DFT results

At the r2SCAN + Boltzmann transport with a constant relaxation time level, tetragonal Mg2Ir5SiB2 (P4/mbm) (crystal structure from r2SCAN) (remark: this method missed its lab check on Hall coefficients for a constant mean free path; the mean Hall coefficient's sign depends on the scattering that is assumed; so anisotropic that a polycrystal's value can lie far from the mean) shows an ordinary weak-field Hall coefficient at 295 K (negative if electron-like) (field along a) of 3.50 ×10⁻¹⁰ m³/C, an ordinary weak-field Hall coefficient at 295 K (negative if electron-like) (field along c) of 2.23 ×10⁻¹⁰ m³/C and an ordinary weak-field Hall coefficient at 295 K (negative if electron-like) (averaged over directions) of 3.08 ×10⁻¹⁰ m³/C.

According to LAK + Boltzmann transport with a constant relaxation time, hexagonal BaZnPb (P63/mmc) (crystal structure from r2SCAN) (remark: the same calculation in r2SCAN missed its lab check on Hall coefficients for a constant mean free path; a component's sign depends on the scattering that is assumed; so anisotropic that a polycrystal's value can lie far from the mean) has an ordinary weak-field Hall coefficient at 295 K (negative if electron-like) (field along a) of 75.8 ×10⁻¹⁰ m³/C, an ordinary weak-field Hall coefficient at 295 K (negative if electron-like) (field along c) of 114 ×10⁻¹⁰ m³/C and an ordinary weak-field Hall coefficient at 295 K (negative if electron-like) (averaged over directions) of 88.6 ×10⁻¹⁰ m³/C.

According to RPBE + Boltzmann transport with electron-phonon scattering, NiAs-type platinum monobismuthide (remark: the same calculation in r2SCAN missed its lab check on Hall coefficients for a constant mean free path) has an ordinary weak-field Hall coefficient at 295 K (negative if electron-like) (field along a) of -1.08 ×10⁻¹⁰ m³/C, an ordinary weak-field Hall coefficient at 295 K (negative if electron-like) (field along c) of -0.918 ×10⁻¹⁰ m³/C, an ordinary weak-field Hall coefficient at 295 K (negative if electron-like) (averaged over directions) of -1.03 ×10⁻¹⁰ m³/C and a phonon-limited Hall mobility at 295 K (from the means over directions) of 8.3 cm²/(V s).

At the LAK + Boltzmann transport with a constant mean free path level, triclinic Ta6S (P-1) (r²SCAN meta-GGA geometry, axes labelled b, c, a from longest to shortest) (remark: the same calculation in r2SCAN missed its lab check; the mean Hall coefficient's sign depends on the scattering that is assumed) shows an ordinary weak-field Hall coefficient at 295 K (negative if electron-like) (averaged over directions) of 3.03 ×10⁻¹⁰ m³/C.

At the HSE06 + Boltzmann transport with a constant relaxation time level, cubic Li2AuSn (F-43m) (crystal structure from r2SCAN) (remark: the same calculation in r2SCAN missed its lab check on Hall coefficients for a constant mean free path) shows an ordinary weak-field Hall coefficient at 295 K (negative if electron-like) of 2.18 ×10⁻¹⁰ m³/C.

According to LAK + Boltzmann transport with a constant mean free path, orthorhombic CaAuAl (Pnma) (at the r2SCAN equilibrium geometry, lattice constants ordered b < a < c) (remark: the same calculation in r2SCAN missed its lab check) has an ordinary weak-field Hall coefficient at 295 K (negative if electron-like) (field along a) of 0.347 ×10⁻¹⁰ m³/C, an ordinary weak-field Hall coefficient at 295 K (negative if electron-like) (field along b) of -0.433 ×10⁻¹⁰ m³/C, an ordinary weak-field Hall coefficient at 295 K (negative if electron-like) (field along c) of 0.407 ×10⁻¹⁰ m³/C and an ordinary weak-field Hall coefficient at 295 K (negative if electron-like) (averaged over directions) of 0.107 ×10⁻¹⁰ m³/C.

According to LAK + Boltzmann transport with a constant relaxation time, orthorhombic Zr3As2 (Pnma) (r2SCAN-optimized geometry with lattice parameters b < c < a) (remark: the same calculation in r2SCAN missed its lab check on Hall coefficients for a constant mean free path; a component's sign depends on the scattering that is assumed) has an ordinary weak-field Hall coefficient at 295 K (negative if electron-like) (field along a) of -6.55 ×10⁻¹⁰ m³/C, an ordinary weak-field Hall coefficient at 295 K (negative if electron-like) (field along b) of -36.0 ×10⁻¹⁰ m³/C, an ordinary weak-field Hall coefficient at 295 K (negative if electron-like) (field along c) of 5.74 ×10⁻¹⁰ m³/C and an ordinary weak-field Hall coefficient at 295 K (negative if electron-like) (averaged over directions) of -12.3 ×10⁻¹⁰ m³/C.

According to PBEsol + Boltzmann transport with a constant mean free path, cubic Mg4Rh7P6 (Im-3m) (crystal structure from r2SCAN) (remark: the same calculation in r2SCAN missed its lab check) has an ordinary weak-field Hall coefficient at 295 K (negative if electron-like) of 7.37 ×10⁻¹⁰ m³/C.

At the HSE06 + Boltzmann transport with a constant relaxation time level, monoclinic Nb2Se3 (P21/m) (at the r2SCAN equilibrium geometry, lattice constants ordered b < a < c) (remark: the same calculation in r2SCAN missed its lab check on Hall coefficients for a constant mean free path; a component's sign depends on the scattering that is assumed; so anisotropic that a polycrystal's value can lie far from the mean) shows an ordinary weak-field Hall coefficient at 295 K (negative if electron-like) (averaged over directions) of 2.62 ×10⁻¹⁰ m³/C.

At the PBEsol + Boltzmann transport with a constant mean free path level, cubic MoZn7 (Fm-3m) (crystal structure from r2SCAN) (remark: the same calculation in r2SCAN missed its lab check) shows an ordinary weak-field Hall coefficient at 295 K (negative if electron-like) of -2.63 ×10⁻¹⁰ m³/C.

At the r2SCAN + Boltzmann transport with a constant relaxation time level, MAX-phase V2GaC (crystal structure from r2SCAN) (remark: this method missed its lab check on Hall coefficients for a constant mean free path) shows an ordinary weak-field Hall coefficient at 295 K (negative if electron-like) (field along a) of -3.35 ×10⁻¹⁰ m³/C, an ordinary weak-field Hall coefficient at 295 K (negative if electron-like) (field along c) of 0.033 ×10⁻¹⁰ m³/C and an ordinary weak-field Hall coefficient at 295 K (negative if electron-like) (averaged over directions) of -2.22 ×10⁻¹⁰ m³/C.

According to PBEsol + Boltzmann transport with a constant mean free path, tetragonal YPt2Si2 (P4/nmm) (crystal structure from r2SCAN) (remark: the same calculation in r2SCAN missed its lab check) has an ordinary weak-field Hall coefficient at 295 K (negative if electron-like) (field along a) of 0.495 ×10⁻¹⁰ m³/C, an ordinary weak-field Hall coefficient at 295 K (negative if electron-like) (field along c) of 1.48 ×10⁻¹⁰ m³/C and an ordinary weak-field Hall coefficient at 295 K (negative if electron-like) (averaged over directions) of 0.823 ×10⁻¹⁰ m³/C.

According to LAK + Boltzmann transport with a constant mean free path, HfNi2Si2 (I4/mmm) (r2SCAN structure) (remark: the same calculation in r2SCAN missed its lab check) has an ordinary weak-field Hall coefficient at 295 K (negative if electron-like) (field along a) of 1.03 ×10⁻¹⁰ m³/C, an ordinary weak-field Hall coefficient at 295 K (negative if electron-like) (field along c) of 0.185 ×10⁻¹⁰ m³/C and an ordinary weak-field Hall coefficient at 295 K (negative if electron-like) (averaged over directions) of 0.749 ×10⁻¹⁰ m³/C.

According to LAK + Boltzmann transport with a constant mean free path, Zr5ZnSb3 (P63/mcm) (r2SCAN structure) (remark: the same calculation in r2SCAN missed its lab check) has an ordinary weak-field Hall coefficient at 295 K (negative if electron-like) (field along a) of 8.01 ×10⁻¹⁰ m³/C, an ordinary weak-field Hall coefficient at 295 K (negative if electron-like) (field along c) of -23.5 ×10⁻¹⁰ m³/C and an ordinary weak-field Hall coefficient at 295 K (negative if electron-like) (averaged over directions) of -2.48 ×10⁻¹⁰ m³/C.

At the HSE06 + Boltzmann transport with a constant mean free path level, tetragonal MgAl2 (I41/amd) (crystal structure from r2SCAN) (remark: the same calculation in r2SCAN missed its lab check) shows an ordinary weak-field Hall coefficient at 295 K (negative if electron-like) (field along a) of 0.041 ×10⁻¹⁰ m³/C, an ordinary weak-field Hall coefficient at 295 K (negative if electron-like) (field along c) of -0.585 ×10⁻¹⁰ m³/C and an ordinary weak-field Hall coefficient at 295 K (negative if electron-like) (averaged over directions) of -0.168 ×10⁻¹⁰ m³/C.

At the LAK + Boltzmann transport with a constant relaxation time level, orthorhombic NiPdTe (Pnma) (r2SCAN-optimized geometry with lattice parameters b < c < a) (remark: the same calculation in r2SCAN missed its lab check on Hall coefficients for a constant mean free path) shows an ordinary weak-field Hall coefficient at 295 K (negative if electron-like) (field along a) of -0.614 ×10⁻¹⁰ m³/C, an ordinary weak-field Hall coefficient at 295 K (negative if electron-like) (field along b) of -4.94 ×10⁻¹⁰ m³/C, an ordinary weak-field Hall coefficient at 295 K (negative if electron-like) (field along c) of 4.36 ×10⁻¹⁰ m³/C and an ordinary weak-field Hall coefficient at 295 K (negative if electron-like) (averaged over directions) of -0.397 ×10⁻¹⁰ m³/C.

According to PBEsol + Boltzmann transport with a constant mean free path, hexagonal tantalum(III) nitride (TaN) (P-62m) (crystal structure from r2SCAN) (remark: the same calculation in r2SCAN missed its lab check; the mean Hall coefficient's sign depends on the scattering that is assumed) has an ordinary weak-field Hall coefficient at 295 K (negative if electron-like) (field along a) of -0.848 ×10⁻¹⁰ m³/C, an ordinary weak-field Hall coefficient at 295 K (negative if electron-like) (field along c) of -2.51 ×10⁻¹⁰ m³/C and an ordinary weak-field Hall coefficient at 295 K (negative if electron-like) (averaged over directions) of -1.40 ×10⁻¹⁰ m³/C.

At the LAK + Boltzmann transport with a constant mean free path level, orthorhombic HfRhGe (Pnma) (at the r2SCAN equilibrium geometry, lattice constants ordered b < a < c) (remark: the same calculation in r2SCAN missed its lab check) shows an ordinary weak-field Hall coefficient at 295 K (negative if electron-like) (field along a) of -1.29 ×10⁻¹⁰ m³/C, an ordinary weak-field Hall coefficient at 295 K (negative if electron-like) (field along b) of 2.22 ×10⁻¹⁰ m³/C, an ordinary weak-field Hall coefficient at 295 K (negative if electron-like) (field along c) of 1.32 ×10⁻¹⁰ m³/C and an ordinary weak-field Hall coefficient at 295 K (negative if electron-like) (averaged over directions) of 0.751 ×10⁻¹⁰ m³/C.

At the r2SCAN + Boltzmann transport with a constant relaxation time level, rhombohedral La2CCl (R-3m) (crystal structure from r2SCAN) (remark: this method missed its lab check on Hall coefficients for a constant mean free path; so anisotropic that a polycrystal's value can lie far from the mean) shows an ordinary weak-field Hall coefficient at 295 K (negative if electron-like) (field along a) of -5.42 ×10⁻¹⁰ m³/C, an ordinary weak-field Hall coefficient at 295 K (negative if electron-like) (field along c) of -4.39 ×10⁻¹⁰ m³/C and an ordinary weak-field Hall coefficient at 295 K (negative if electron-like) (averaged over directions) of -5.08 ×10⁻¹⁰ m³/C.

According to PBEsol + Boltzmann transport with electron-phonon scattering, cubic Li3Tl (Fm-3m) (remark: the same calculation in r2SCAN missed its lab check on Hall coefficients for a constant mean free path) has an ordinary weak-field Hall coefficient at 295 K (negative if electron-like) of 1.80 ×10⁻¹⁰ m³/C and a phonon-limited Hall mobility at 295 K of 12 cm²/(V s).

At the r2SCAN+SOC + Boltzmann transport with a constant mean free path level, hexagonal HfNi3 (P63/mmc) (crystal structure from r2SCAN) (remark: the same calculation in r2SCAN missed its lab check; the mean Hall coefficient's sign depends on the scattering that is assumed; so anisotropic that a polycrystal's value can lie far from the mean) shows an ordinary weak-field Hall coefficient at 295 K (negative if electron-like) (field along a) of -6.72 ×10⁻¹⁰ m³/C, an ordinary weak-field Hall coefficient at 295 K (negative if electron-like) (field along c) of 10.1 ×10⁻¹⁰ m³/C and an ordinary weak-field Hall coefficient at 295 K (negative if electron-like) (averaged over directions) of -1.09 ×10⁻¹⁰ m³/C.

At the r2SCAN + Boltzmann transport with electron-phonon scattering level, CsCl-type MgAu (remark: this method missed its lab check on Hall coefficients for a constant mean free path) shows an ordinary weak-field Hall coefficient at 295 K (negative if electron-like) of -0.412 ×10⁻¹⁰ m³/C and a phonon-limited Hall mobility at 295 K of 7.2 cm²/(V s).

At the HSE06 + Boltzmann transport with a constant mean free path level, hexagonal CaZn5 (P6/mmm) (crystal structure from r2SCAN) (remark: the same calculation in r2SCAN missed its lab check) shows an ordinary weak-field Hall coefficient at 295 K (negative if electron-like) (field along a) of 1.75 ×10⁻¹⁰ m³/C, an ordinary weak-field Hall coefficient at 295 K (negative if electron-like) (field along c) of 0.539 ×10⁻¹⁰ m³/C and an ordinary weak-field Hall coefficient at 295 K (negative if electron-like) (averaged over directions) of 1.34 ×10⁻¹⁰ m³/C.

According to r2SCAN + Boltzmann transport with a constant mean free path, MgNi3B2 (P6422) (r2SCAN structure) (remark: this method missed its lab check; so anisotropic that a polycrystal's value can lie far from the mean) has an ordinary weak-field Hall coefficient at 295 K (negative if electron-like) (field along a) of 22.0 ×10⁻¹⁰ m³/C, an ordinary weak-field Hall coefficient at 295 K (negative if electron-like) (field along c) of -7.06 ×10⁻¹⁰ m³/C and an ordinary weak-field Hall coefficient at 295 K (negative if electron-like) (averaged over directions) of 12.3 ×10⁻¹⁰ m³/C.